DFT results

ordered Hf0.5Ti0.5As [P63mc] by DFT (r2SCAN) → volume 18.6 A^3/atom
YRh2Ge [P63/mmc] by DFT (r2SCAN) → volume 17.1 A^3/atom
PtGeSb [P21/c] by DFT (r2SCAN) → volume 20.6 A^3/atom
Ta3Mo13 [Amm2] by DFT (r2SCAN) → volume 16.0 A^3/atom
NdDy2In3Se6 [C2/m] by r2SCAN+rVV10 → volume 28.5 A^3/atom
Sn2SBrCl [P2/c] by r2SCAN+rVV10 → volume 29.9 A^3/atom
NaSnBr3 [Cmc21] by r2SCAN+rVV10 → volume 31.6 A^3/atom
RbPbMoF6 [Imma] by r2SCAN+U → volume 18.4 A^3/atom
Li3CrCl6 [R-3] by r2SCAN+U → volume 20.3 A^3/atom
La2Pd3Ga2 [Cmcm] by DFT (r2SCAN) → volume 21.2 A^3/atom
Ra2SrPoO6 [R-3] by DFT (r2SCAN) → volume 17.4 A^3/atom
Na2Ba4W2O11 [Amm2] by DFT (r2SCAN) → volume 15.7 A^3/atom